{"compound": "monoclinic AgCa8Ga2", "space_group": "C2/m", "method": "r2SCAN", "K_0 [GPa]": 26}